AlC4Cs2O12Sc (P-1) | SevenNet-0 (machine-learned potential) | VRH shear modulus G: 21.70 GPa | Hill Young's modulus EH: 56.25 GPa | Hill-averaged Poisson ratio: 0.296 | isotropic aggregate VP: 4.810 km s⁻¹ | transverse sound velocity vt of the polycrystalline aggregate: 2.589 km s⁻¹ | elastic Debye temperature θD: 350.4 K
Pt4RhSc5 (P4/mmm) | PET-OMAD-S (machine-learned potential) | VRH shear modulus G: 40.19 GPa | Hill Young's modulus EH: 109.9 GPa | stiffness matrix element C11: 167.5 GPa | stiffness matrix element C12: 122.4 GPa | stiffness matrix element C13: 123.0 GPa | stiffness matrix element C33: 169.2 GPa
Ba2O6SnZr (P4/mmm) | PET-MAD-S 1.6+D3(BJ) (machine-learned potential) | VRH shear modulus G: 103.7 GPa | Hill Young's modulus EH: 254.8 GPa | stiffness matrix element C11: 311.0 GPa | stiffness matrix element C12: 75.74 GPa | stiffness matrix element C13: 78.85 GPa | stiffness matrix element C33: 319.7 GPa
Cs2PdH6 (Fm-3m), on the lattice of Rb2PdH6 | WC | VRH shear modulus G: 5.27 GPa | Hill Young's modulus EH: 14.73 GPa | stiffness matrix element C11: 31.02 GPa | stiffness matrix element C12: 20.58 GPa | stiffness matrix element C44: 5.30 GPa